Simulation summary

r²SCAN gives Ag3Ge2 in Cmcm a volume of 20 Å³ per atom.

r2SCAN+D4 gives Bi2AsSe3 in P-3m1 a formation energy of -0.3 eV per atom.

r²SCAN gives FeBeSi in Fdd2 a volume of 10 Å³ per atom.

r2SCAN+rVV10 predicts that Bi2MgSnO8 in Imm2 has a formation energy of -1.6 eV per atom.